{"formula": "the reaction NH3* + Cl* → NH2* + HCl* on Al-terminated Al3Ti(110)", "xc": "rev-vdW-DF2", "remark": "this method missed its lab check; a lower minimum lies just before the saddle", "transition-state energy relative to the separately adsorbed reactants [eV]": 1.38}